Compound  Space group  Theory  Result
Ti3WMo2B4  Amm2, orthorhombic  r2SCAN  absorptive part of the interband relative permittivity at 0.5 eV 48; absorptive part of the interband relative permittivity at 0.75 eV 26; absorptive part of the interband relative permittivity at 1 eV 29; absorptive part of the interband relative permittivity at 1.25 eV 32; absorptive part of the interband relative permittivity at 1.5 eV 28; absorptive part of the interband relative permittivity at 2 eV 27
TaRe3Be8  P3m1, trigonal  r2SCAN  absorptive part of the interband relative permittivity at 0.5 eV 52; absorptive part of the interband relative permittivity at 0.75 eV 46; absorptive part of the interband relative permittivity at 1 eV 43; absorptive part of the interband relative permittivity at 1.25 eV 35; absorptive part of the interband relative permittivity at 1.5 eV 26; absorptive part of the interband relative permittivity at 2 eV 23
Mg4PdAg3  P4/mmm, tetragonal  r2SCAN  absorptive part of the interband relative permittivity at 0.5 eV 74; absorptive part of the interband relative permittivity at 0.75 eV 28; absorptive part of the interband relative permittivity at 1 eV 11; absorptive part of the interband relative permittivity at 1.25 eV 5.8; absorptive part of the interband relative permittivity at 1.5 eV 5.2; absorptive part of the interband relative permittivity at 2 eV 10
Nb8Ga  Fmmm  r2SCAN  absorptive part of the interband relative permittivity at 0.5 eV 172; absorptive part of the interband relative permittivity at 0.75 eV 113; absorptive part of the interband relative permittivity at 1 eV 78; absorptive part of the interband relative permittivity at 1.25 eV 54; absorptive part of the interband relative permittivity at 1.5 eV 38; absorptive part of the interband relative permittivity at 2 eV 23
LiEu2IrO6  P21/c  r2SCAN  absorptive part of the interband relative permittivity at 3 eV 3.1; absorptive part of the interband relative permittivity at 5 eV 1.3
Ba2Ir3ZnSn4  P-4m2  r2SCAN  absorptive part of the interband relative permittivity at 3 eV 7.3; absorptive part of the interband relative permittivity at 5 eV 6.7
CaLa2YAs4  P2/m, monoclinic  r2SCAN+rVV10  absorptive part of the interband relative permittivity at 0.5 eV 23; absorptive part of the interband relative permittivity at 0.75 eV 13; absorptive part of the interband relative permittivity at 1 eV 11; absorptive part of the interband relative permittivity at 1.25 eV 10; absorptive part of the interband relative permittivity at 1.5 eV 8.4; absorptive part of the interband relative permittivity at 2 eV 6.0
SmNi2Ge2  I4/mmm, tetragonal  r2SCAN  absorptive part of the interband relative permittivity at 3 eV 9.4; absorptive part of the interband relative permittivity at 5 eV 11
Ag2TeO4  Pbam  r2SCAN  absorptive part of the interband relative permittivity at 3 eV 1.4; absorptive part of the interband relative permittivity at 5 eV 2.4
TaNb5W4  P4/mmm, tetragonal  r2SCAN  absorptive part of the interband relative permittivity at 0.5 eV 72; absorptive part of the interband relative permittivity at 0.75 eV 31; absorptive part of the interband relative permittivity at 1 eV 21; absorptive part of the interband relative permittivity at 1.25 eV 19; absorptive part of the interband relative permittivity at 1.5 eV 20; absorptive part of the interband relative permittivity at 2 eV 21
YRhPt4  Cmmm, orthorhombic  r2SCAN  absorptive part of the interband relative permittivity at 0.5 eV 108; absorptive part of the interband relative permittivity at 0.75 eV 71; absorptive part of the interband relative permittivity at 1 eV 62; absorptive part of the interband relative permittivity at 1.25 eV 38; absorptive part of the interband relative permittivity at 1.5 eV 32; absorptive part of the interband relative permittivity at 2 eV 21
Al5Se8  F-43m  r2SCAN  absorptive part of the interband relative permittivity at 0.5 eV 14; absorptive part of the interband relative permittivity at 0.75 eV 4.1; absorptive part of the interband relative permittivity at 1 eV 3.6; absorptive part of the interband relative permittivity at 1.25 eV 2.3; absorptive part of the interband relative permittivity at 1.5 eV 0.68; absorptive part of the interband relative permittivity at 2 eV 0.10